VNi5 (space group C2/m), +1% uniaxial strain along [001] by PET-OMat-S (machine-learned potential) -> V/N 11.1 Å³/atom